1. clean Ru(0001), intact adsorbed Sn(NMe2)4, surface coverage 0.99 nm⁻²: r²SCAN on r²SCAN+rVV10 geometries (remark: partly dissociated, with a bond stretched by over 18%; at best metastable, as a reacted form is lower) work function after adsorption 3.98 eV